Calculated properties

crystal; symmetry; case; theory; result
CuH4CoO4; P-1; +1.6% uniaxial strain along [100]; r2SCAN+rVV10; largest single-site spin moment (m_max) 2.601 μB
PbHg₂SeTe₂; Imm2; -; PW91; electron effective mass 0.21 m₀
gamma-Si₃N₄; Fd3̄m; -; MACE-MPA-0 (machine-learned potential); total-energy difference E − E_P63/m 151.9 meV atom⁻¹
Si2GeSn; P3m1; +0.8% biaxial strain in the (11-20) plane; r²SCAN; "density of states within about 0.2 eV of the Fermi energy 0.176 states/eV per atom; E(ε) − E(0) 1.095 meV atom⁻¹; mean in-plane stress σ_∥ (positive = tensile) 1.027 GPa"
Au2Al; P63/mmc; -; PBE+D4; volume per atom 16.4 Å^3/atom
NbReSe₄; P6̄m2; -; DFT-LDA; density of states within about 0.2 eV of the Fermi energy 0.754 states/eV per atom
Ba₂SnTiO₆; Fm3̄m; at 5 GPa; rigid-ion Morse (force field); volume per atom 13.0 Å^3/atom
AuCuSn₂; P3̄m1; under biaxial strain of +3% in the (101̄0) plane; PET-MAD-S 1.6 (machine-learned potential); volume per atom 21.2 Å^3/atom